| Crystal | Symmetry | Functional | Remark | ΔE_mix vs. Pm-3m KMgF3 and Pm-3m KCdF3 [meV per atom] |
|---|---|---|---|---|
| K3MgCd2F9 | P-3m1 | HSEsol | doubtful: it includes the strain energy of another functional's geometry | 1.121 |